Calculations on the indium gallium aluminum antimonide InGaAl3Sb5 in No. 160 (R3m ordered phase, 29% dissimilar pairs) with DFT (r2SCAN) yield a lattice constant a of 4.419 Å, a lattice constant c of 54.12 Å, a density of 4.760 g/cm³ and a mean distance to the nearest neighbour of 2.683 Å.